| Crystal | Space group | Case | Functional | Remark | Result |
|---|---|---|---|---|---|
| FeTi₂TaO₈ | Pmma | ion: O, by: vacancy, directions: 1 | a search for hops corrected in HSE06 (with a learned potential, which alone relaxed some or all structures) | here with no correction for the supercell's size | migration barrier for O by vacancies along the easiest path, by HSE06 0.19 eV |
| Pt8Cu | I4/mmm | - | r²SCAN | - | formation energy -0.06 eV/atom |
| GdSc₃S₆ | P2₁/m | - | r²SCAN | - | volume 20.5 Å³/atom |
| Li₂Sr₂Mg₂SiTeSe₂ | P-3m1 | - | DD-r2SCANH with spin-orbit coupling | - | computed band gap 1.48 eV |